Computed values

1. rhombohedral SrCuF6 (R-3m), (10-10) surface plane, F termination above 2 F and SrCu: r²SCAN tensile surface stress τ averaged over in-plane directions 0.5 N/m
2. tetragonal Mg4Ag3 (I4/mmm), (103) surface plane, half a plane of Ag termination above Mg, Mg, Ag and Ag: r²SCAN WF 3.78 eV
3. zinc-blende GaAs (F-43m), As on Ga's site next to Se on As's site: HSE binding energy E_b (positive if bound) for p-type limit, E_F = E_v -0.71 eV, binding energy E_b (positive if bound) for E_F = E_v + E_g/2 0.45 eV, binding energy E_b (positive if bound) for n-type limit, E_F = E_c 0.63 eV, binding energy E_b (positive if bound) for neutral pair from neutral constituents 0.63 eV
4. hexagonal Na3Ca3InP4 (P63mc), (11-20) surface plane, Na (out of NaCa) termination above P, Ca (out of NaCa) and NaCaInP2: r²SCAN Na surface-atom displacement along the outward normal, referenced to the slab center -0.17 Å
5. K2(OH)Br (P21/m), K vacancy, site 2e at 0.2 0.25 0.38: r2SCAN with HSE06 band edges (remark: further charges may be stable) zero-phonon line energy E_ZPL for capture of an electron by the defect with charge 0 3.15 eV, relaxation energy E_rel (electron capture, initial charge 0) 1.18 eV, average vibrational quantum for electron capture by a centre of charge 0 32 meV, lower bound to the Huang-Rhys S factor for electron capture at a centre in charge state 0 36.9, classical electron capture barrier for charge state 0 0.82 eV, peak emission energy E_em for electron capture at charge 0 (if radiative) 1.97 eV
6. orthorhombic SrCaMgSbAs (Cmc21), O replacing Sb (O(Sb)): r2SCAN+rVV10 with HSE06 band edges charge-state transition level (+/0) referenced to the VBM 1.19 eV, charge-state transition level (+/0) under the CBM 0.37 eV, charge-state transition level (0/−) referenced to the VBM 1.51 eV, charge-state transition level (0/−) under the CBM 0.05 eV
7. α-HfW2O8, N replacing O (N(O)), site multiplicity 12, Wyckoff letter b, coordinates 0.04, 0.81, 0.82: r2SCAN with HSE06 band edges emission FWHM at room temperature for electron capture in charge state 0 0.65 eV
8. B4C (Cm), B vacancy, site 2a at 0.69 0 0.81: HSE (remark: further charges may be stable) emission FWHM at room temperature for electron capture in charge state 0 0.51 eV
9. trigonal Co2AlSi2 (P-3m1), (10-10) surface plane, half a plane of Al termination above CoSi: r²SCAN WF 4.22 eV
10. Mg2HgZnSe4 (I-42m), (102) surface, ending in Mg2HgZnSe4 over Mg2HgZnSe4: r2SCAN+rVV10 Se surface-atom displacement along the outward normal, referenced to the slab center 0.17 Å, Mg surface-atom displacement along the outward normal, referenced to the slab center -0.46 Å, Zn surface-atom displacement along the outward normal, referenced to the slab center -0.51 Å, Hg surface-atom displacement along the outward normal, referenced to the slab center -0.52 Å
11. tetragonal CdZnSe2 (I-42d), Se on the Cd site (Se(Cd)): r2SCAN+rVV10 with HSE06 band edges emission FWHM at room temperature for electron capture in charge state +1 0.39 eV
12. BaHfSi3O9 (P-6c2), K on Ba's site, in the growth that favours it most: r2SCAN with HSE06 band edges (remark: further charges may be stable) energy of defect formation with the Fermi level at the gap centre -0.19 eV